GaN (wurtzite), Be content 16.7% and Ge content 16.7% of cation sites (σ = 0, single SQS configuration, Ga32Be8Ge8N48) was studied in GGA-PBEsol (remark: not checked against measurements), where its longitudinal wave velocity along the c axis at constant electric displacement equals 8.20 km/s.

A substitutional Sn impurity at the Zn site (Sn_Zn) in tetragonal MgZnSe2 [No. 115] (ordered structure, atoms exchanged with the bulk elements) was studied in r2SCAN+rVV10 with HSE06 band edges (remark: not checked against measurements), where its formation energy (EF = Eg/2) equals 1.81 eV and its equilibrium charge state for a mid-gap Fermi level equals 1 e.

A Ga–Sb defect pair (Ga_Sn–Sb_Sn) in rutile tin(IV) oxide (charge +1, spin 1/2, about Cs symmetry, nucleus: Sn with 6 O at 2.00 to 2.18 Å, 2.18 Å from the atom with the most spin) was studied in r2SCAN on HSE06 geometries, where its Voronoi atomic spin population ρ equals -0.007 electrons.

Within optB88-vdW//rev-vdW-DF2, RuF5 on RuAl(100) with Al termination and an F precoverage of 11.2 per nm² (supercell area of 1.07 nm²) (remark: the same calculation in rev-vdW-DF2 missed its lab check on clean surfaces; the surface itself rearranges; the layer rearranges into a higher form than its reference, and a lower one may exist) is found to have an E_ads (negative if bound) of -5.51 eV.

Within HSE, a substitutional N impurity at the O site (N_O) in rhombohedral barium titanium oxide is found to have a r_min(N–O), charge state q = +5 of 1.22 Å, a N dopant offset from the lattice site at q = +5 of 1.05 Å, a r_min(N–O), charge state q = +4 of 1.30 Å, a N dopant offset from the lattice site at q = +4 of 1.60 Å, a r_min(N–O), charge state q = +3 of 1.41 Å and a N dopant offset from the lattice site at q = +3 of 1.47 Å.

An O atom (bonded to 1 In and 2 Ga at 1.82 to 2.26 Å) (the higher in coupling of 2 such) in amorphous oxide with a metal composition of In:Ga:Zn = 2:3:1 (pristine, quenched model 3) was studied in HSE06 on r2SCAN geometries (remark: such values missed their lab check; a learned potential made the glass), where its ¹⁷O QCC (C_Q) equals 5.19 MHz.

A Ga atom (neighbours O at 1.81, 1.81, 1.84 and 1.87 Å; nearest metal Zn at 2.98 Å; 5.05 Å from the defect) at an O vacancy holding one H (charge 0; as H on metal; the missing O was bonded to 1 In, 1 Ga and 2 Zn; nearest metals Ga at 2.0 Å, Zn at 2.2 Å, In at 2.3 Å, Zn at 2.4 Å and In at 3.5 Å) in amorphous InGaZnO4 was studied in r²SCAN (remark: not checked against measurements; a learned potential made the glass; it may ionize in a larger cell; this method's Ga and In couplings were 30 to 70% too small in two measured radicals; the isotropic part lacks core polarization; this form is never the stable one in HSE06), where its Ga-69 isotropic HFCC equals 108 MHz, its ⁶⁹Ga principal HFCC (smallest in magnitude) equals 106 MHz, its principal ⁶⁹Ga hyperfine coupling constant of intermediate magnitude equals 106 MHz and its ⁶⁹Ga hyperfine tensor eigenvalue of greatest magnitude equals 113 MHz.

the step Si3H8* → SiH3SiH2SiH2* + H* on O-precovered CsCl-type RuSi(110) (Ru/Si termination, 12.3 O nm⁻²) (supercell area of 0.97 nm²) was studied in harmonic transition-state theory on r2SCAN+rVV10//rev-vdW-DF2 (remark: the same calculation in rev-vdW-DF2 missed its lab check on clean surfaces' barriers; the surface itself rearranges; an adsorbed state may be short-lived; the layer rearranges into a lower form than its reference; the layer has a lower arrangement that the search missed; counts from the reactant's rearranged layer; the search may have missed a lower arrangement of the layer; may include a further rebuilding of the surface), where its log10(k_rev/s⁻¹) at 300 °C, per site at unit coverages equals 6.6.

Within optB88-vdW//rev-vdW-DF2, the reaction Ir(cod)(Cp)* → Ir(cod)* + (Cp)* on Ir(211) precovered with 5.5 H per nm² (1.82 nm² cell, cod: 1,5-cyclooctadiene) (remark: the same calculation in rev-vdW-DF2 missed its lab check on clean surfaces' barriers; a lower path may have been missed) is found to have an ETS relative to the gas-phase reactant of -2.68 eV.

Within r²SCAN, N on Si's site near the interface of SiO2 on the polar faces of 4H-SiC (0.6 Å into the 4H-SiC from interface 2, the C face, (000-1), of 4H-SiC against SiO2, at a site bonded to 4 C) (remark: one site in one model; shallow levels aren't counted; includes a wider rearrangement of the stack) is found to have an equilibrium defect charge at EF − EV = 0, referenced to the 4H-SiC valence band of 1 e and a defect charge state with the Fermi level at the conduction band edge of 4H-SiC of -1 e.

a single W adatom on two layers of pseudomorphic Nb on Ta(110) was studied in GGA-PBEsol (remark: the same calculation in r2SCAN+rVV10 missed its lab check on metal adatoms; the added element's arrangement is assumed), where its Eb of the adatom relative to the free atom (negative = bound) equals -6.743 eV.

Within r2SCAN on HSE06 geometries, Ca on Al's site next to Ga on Al's site in wurtzite AlN [P63mc] (charge 0, spin 1/2, about C1 symmetry, nucleus: N with 3 Al at 1.88 to 1.90 Å and 1 Ga at 1.91 Å, 2.85 Å from the atom with the most spin) (remark: in a test radical the isotropic part was over 25% off the all-electron value) is found to have an a_iso(¹⁴N) of 4.70 MHz and a ¹⁴N anisotropic hyperfine constant b (A∥ = a + 2b) of 3.93 MHz.